Crystal & Space group & Functional & Remark & Enthalpy of formation [eV/atom] \\
\hline
PdAu$_2$Sn$_2$ & No. 15 & rev-vdW-DF2 & doubtful: it includes the strain energy of another functional's geometry & -0.1 \\